DFT results

According to HSE06 ΔSCF on r2SCAN+rVV10 geometries, an N atom (in C2H6NSn; bonded to 2 C and Sn) of the adsorbed product of the step O-H* + (O)2Sn(NMe2)2* → (O)3Sn(NMe2)* + HNMe2 (earlier: Sn(NMe2)4 binds at O-H and loses NMe2 as HNMe2, then the grafted group loses NMe2 as HNMe2 to another O-H) on amorphous SiO2 with 4.1 OH per nm² (coverage 0.69 per nm²) (remark: not checked against measurements; one small patch, and a learned potential made the glass; the surface is metastable, as it has a lower form; the product may have lower forms) has a N 1s CLS w.r.t. N coordinated to 2 C and 1 Sn in a free Sn(NMe2)4 molecule of 1.00 eV.
At the PBEsol ΔSCF on r2SCAN+rVV10 geometries level, an N atom (in C6H17HfN2O; bonded to 2 C and Hf; one of 2 alike) of the adsorbed product of the step O-Hf(NEtMe)3* + H2O → O-Hf(NEtMe)2(OH)* + HNEtMe (earlier: Hf(NEtMe)4 binds at O-H and loses NEtMe as HNEtMe) on surface-hydroxylated (0001) α-Al2O3 (areal density of bridging OH = 15.3 nm⁻²) (adsorbate coverage of 0.73 per nm²) (remark: not checked against measurements; the product may have lower forms) shows a N 1s BE shift with respect to N attached to 2 C and one Hf in gas-phase tetrakis(ethylmethylamino)hafnium of -1.35 eV.
At the r2SCAN ΔSCF on r2SCAN+rVV10 geometries level, an N atom (in C4H12HfN2; bonded to 2 C and Hf; one of 2 alike) of the adsorbed product of the step N-H* + N-Hf(NMe2)3* → (N)2Hf(NMe2)2* + HNMe2 (earlier: Hf(NMe2)4 binds at N-H and loses NMe2 as HNMe2) on β-Si3N4(0001) termination carrying 6.0 NH2 + 6.0 NH per nm² (adsorbate coverage of 0.67 per nm²) (remark: not checked against measurements; the product may have lower forms) shows a core-level shift (CLS) of N 1s referenced to the N atom with 2 C and one Hf as nearest neighbors in an isolated Hf(NMe2)4 molecule of -1.33 eV, an initial-state contribution to ΔCEBE(N 1s) w.r.t. N bonded to 2 C and Hf in an isolated Hf(NMe2)4 molecule of -0.51 eV and a screening component of ΔEB(N 1s) vs. N bound to 2 C and Hf in TDMAH vapor of -0.82 eV.
At the RPBE ΔSCF on r2SCAN+rVV10 geometries level, an N atom (bonded to H and 2 C, and to Ir of the surface) of intact adsorbed pyrrole on O-covered Ir(111) (0.25 ML, fcc sites, 2×2) (adsorbate coverage of 0.98 per nm²) (remark: not checked against measurements; a bond of the surface opens) shows a core-level N 1s binding-energy shift (relative to N bonded to H and 2 C in gaseous pyrrole, after adding the adsorbate-free surface's work function) of -1.08 eV.
According to HSE06 ΔSCF on r2SCAN+rVV10 geometries, an N atom (in H8NSi3; bonded to 3 Si) of reacted trisilylamine (split into H8NSi3 (on O) and H (on Ga)) on amorphous InGaZnO4 with 6.9 OH per nm² (coverage 0.86 per nm²) (remark: not checked against measurements; one small patch, and a learned potential made the glass; the surface is metastable, as it has a lower form; other products may be lower) has a N 1s binding energy shift relative to N bonded to 3 Si in gas-phase SiH3(NSi2H6) of -1.19 eV.
According to HSE06 ΔSCF, an N atom (bonded to 1 H at 1.01 Å and 2 Si at 1.71 to 1.74 Å; 2.9 Å into the amorphous Si3N4 from the interface) in a stack of SiO2 film on Si3N4 (remark: atoms' shifts narrowly missed their lab check; one small model of the interface) has a N 1s XPS peak shift towards higher binding energy from the average position inside the amorphous Si3N4 of 0.38 eV.
At the PBEsol ΔSCF on r2SCAN+rVV10 geometries level, an N atom (in C3H10NSi; bonded to H and Si, and to Ta of the surface) of reacted SiMe3(NHSiMe3) (split into C3H10NSi (on Ta) and C3H9Si (on Ta)) on clean c-TaN(100) with a distorted structure (adsorbate coverage of 0.65 per nm²) (remark: not checked against measurements; the thin slab distorts; the surface is metastable, as it has a lower form; the slab is probably too thin, so it may be 0.4 eV off; other products may be lower) shows a core-level N 1s binding-energy shift (relative to N bonded to H and 2 Si in gaseous SiMe3(NHSiMe3), after adding the adsorbate-free surface's work function) of -2.38 eV.
According to r2SCAN ΔSCF on r2SCAN+rVV10 geometries, an N atom (bonded to N and O) of intact adsorbed N2O on OH-terminated amorphous HfO2 (6.7 OH nm⁻²) (adsorbate coverage of 0.84 per nm²) (remark: not checked against measurements; one small patch, and a learned potential made the glass; less sure, as electrons probably drifted into a level that the hole pulls down; functionals disagree widely) has a core-level N 1s binding-energy shift (relative to N bonded to N and O in gaseous N2O) of -2.11 eV and a final-state (screening) part of the N 1s shift (relative to N bonded to N and O in gaseous N2O) of -2.40 eV.
At the r2SCAN ΔSCF on r2SCAN+rVV10 geometries level, an N atom (bonded to 2 C) of intact adsorbed 1,2,4-triazole on clean (100) surface of TiN (adsorbate coverage of 0.86 per nm²) (remark: not checked against measurements; a charge-transfer final state, so the main line may lie higher) shows a core-level N 1s binding-energy shift (relative to N bonded to 2 C in gaseous triazole, after adding the adsorbate-free surface's work function) of -2.49 eV and a final-state (screening) part of the N 1s shift (relative to N bonded to 2 C in gaseous triazole, after adding the adsorbate-free surface's work function) of -2.93 eV.
According to PBEsol ΔSCF on r2SCAN geometries, the B_Al–H_i center in wurtzite AlN (charge +1, atom: N with 1 H at 1.01 Å and 3 Al at 1.88 to 1.90 Å, 1.0 Å from the defect) (remark: such values missed their lab check) has a ΔEB(N 1s) relative to the perfect crystal of 1.18 eV.
According to r2SCAN ΔSCF, the Ge_Ga–N_i center in wurtzite GaN (space group #186) (charge 0, atom: N with 1 Ge at 1.90 Å and 3 Ga at 1.98 to 1.99 Å, 1.9 Å from the defect) (remark: such values missed their lab check) has a ΔEB(N 1s) relative to the perfect crystal of 0.48 eV, a N 1s initial-state CLS vs. defect-free bulk of 0.56 eV and a final-state term of the N 1s CLS (referenced to the defect-free bulk) of -0.08 eV.
According to HSE06 ΔSCF, an N atom (bonded to 4 Ga at 1.90 to 2.01 Å; 5.2 Å from the defect's centre; 0.7 Å into the GaN from the interface at the N face (000-1) of GaN) at an N vacancy (charge -1; 5.9 Å into the GaN from the interface at the N face (000-1) of GaN) in a stack of GaN/SiO2 heterostructure formed on the polar surfaces of GaN (remark: atoms' shifts narrowly missed their lab check; one small model of the interface) has a N 1s binding energy shift with respect to the same atom without the defect of -0.35 eV.
At the HSE06 ΔSCF on r2SCAN+rVV10 geometries level, an N atom (in C2H6N; bonded to 2 C, and to Si of the surface) of reacted Sn(NMe2)4 (split into C6H18N3Sn (on Si) and C2H6N (on Si)) on adsorbate-free Si(100) with buckled Si-Si dimers in a p(2×2) arrangement (adsorbate coverage of 0.85 per nm²) (remark: not checked against measurements; other products may be lower) shows a N 1s CLS w.r.t. N coordinated to 2 C and 1 Sn in a free Sn(NMe2)4 molecule of 0.06 eV.
At the HSE06 ΔSCF on r2SCAN+rVV10 geometries level, an N atom (in C6H18HfN3; bonded to 2 C and Hf, and to Ga of the surface) of the adsorbed product of the step Hf(NMe2)4 → Hf(NMe2)3* + NMe2* on clean (110) surface of GaAs (adsorbate coverage of 0.74 per nm²) (remark: not checked against measurements; the product may have lower forms) shows a core-level shift (CLS) of N 1s referenced to the N atom with 2 C and one Hf as nearest neighbors in an isolated Hf(NMe2)4 molecule of 0.92 eV.
According to PBEsol ΔSCF on r2SCAN+rVV10 geometries, an N atom (in C6H18N3Sn; bonded to 2 C and Sn) of reacted Sn(NMe2)4 (split into C6H18N3Sn (on Ru) and C2H6N (on Ru)) on clean Ru(0001) surface (adsorbate coverage of 0.99 per nm²) (remark: not checked against measurements; other products may be lower; the hole is probably overscreened in this small cell; a charge-transfer final state, so the main line may lie higher) has a Fermi-referenced nitrogen 1s binding energy plus the adsorbate-free surface's work function, minus the 1s binding energy of nitrogen bonded to 2 C and Sn in gaseous Sn(NMe2)4 of -0.24 eV.
At the r2SCAN ΔSCF level, N on O's site next to interstitial H in HfSiO4 (space group I41/amd) (charge 0, atom: N with 1 H at 1.03 Å, 1 Si at 1.70 Å and 2 Hf at 2.17 to 2.29 Å, part of the defect) (remark: such values missed their lab check) shows a N 1s XPS chemical shift vs. N on the O site (q = -1) of 2.26 eV, an initial-state term of ΔEB(N 1s) (reference: N on the O site, defect charge -1) of 1.72 eV and a final-state relaxation contribution to the N 1s BE shift (reference: N on the O sublattice at charge -1) of 0.54 eV.